Simulation summary

A Zn atom (bonded to 4 O; 3.43 Å from the defect) at an O vacancy holding two H (charge +2; as one H on metal and a hydroxyl; the missing O was bonded to 2 In and 1 Zn; nearest metals In at 2.1 Å, Zn at 2.1 Å, In at 2.2 Å, Ga at 2.9 Å and Zn at 3.4 Å) in amorphous InGaZnO4 (cooled at 3 K/ps) was studied in r²SCAN (remark: not checked against measurements; a learned potential made the glass; without the cell's charged background, about 0.2 eV higher per unit of positive charge; with the core hole its sign may differ), where its initial-state Zn 1s binding energy relative to the average for zinc in the defect-free film equals -0.17 eV and its initial-state chemical shift of the Zn 1s XPS binding energy from the same atom's defect-free value equals -0.23 eV.